First-principles data

We ran DFT-r2SCAN on PtInGa (space group F-43m, cubic) and found that its formation energy is -0.56 eV per atom.

We ran r2SCAN+rVV10 on RbErMgBr6 (space group P312, trigonal) and found that its shear modulus is 7 GPa and its Young's modulus is 17 GPa.

When LiCu5AgBe3 (space group P4mm, tetragonal) is calculated with DFT-r2SCAN, the magnetic moment is 0.00 μB per atom.

When Ho2Fe3Si5 (space group P4/mnc, tetragonal) is calculated with DFT-r2SCAN, the bulk modulus is 140 GPa.